Computed values

r²SCAN+rVV10 gives AsTe3 in R-3m an occupation n_4s per As atom of 1.9, an As 4s-band center vs. EF (occupied states) of -10.78 eV, an occupation n_4p per As atom of 3.3, an As 4p-band center vs. EF (occupied states) of -3.57 eV, an occupation n_5s per Te atom of 1.9 and a Te 5s-band center vs. EF (occupied states) of -11.60 eV.
r²SCAN+U+rVV10 predicts that KNiScCl₆ in P312 has an occupation n_3p per K atom of 6.0, a barycentre of the filled part of the K 3p band referenced to the valence band edge Ev of -11.22 eV, an occupation n_3d per Ni atom of 8.3, a barycentre of the filled part of the Ni 3d band referenced to the valence band edge Ev of -2.77 eV, an occupation n_3d per Sc atom of 1.5 and an occupation n_3p per Cl atom of 5.5.
r²SCAN+rVV10 predicts that Ba7BiSb2O2 in I4/mmm has an occupation n_5p per Ba atom of 5.9, a Ba 5p-band center vs. EF (occupied states) of -14.79 eV, an occupation n_6s per Bi atom of 1.8, a Bi 6s-band center vs. EF (occupied states) of -11.06 eV, an occupation n_6p per Bi atom of 4.8 and a Bi 6p-band center vs. EF (occupied states) of -2.65 eV.
r²SCAN gives NaPb₂IrO₆ in R3 an occupation n_2p per O atom of 4.9 and an O 2p-band center vs. EF (occupied states) of -3.66 eV.